DFT results

Calculations on RbBrF2 (P63/mmc, no. 194) ((0001) in-plane biaxial strain of +2%) with SevenNet-0 (machine-learned potential) yield a total energy per atom referenced to zero strain of 1.269 meV/atom and an average in-plane stress (tensile positive) of 0.356 GPa.
With r²SCAN, we obtain for MnIr3 (P4/mmm, no. 123) (remark: not the ground state) a total magnetic moment per atom of 0.00 μB/atom.
Calculations on Mo3WN2 (Pmm2) with LDA yield a density of states within about 0.2 eV of the Fermi energy of 0.375 states/eV per atom.
Calculations on La4Ti2MgZnN2 (I4/mmm, no. 139) with PBEsol yield a total magnetic moment per atom of 0.22 μB/atom.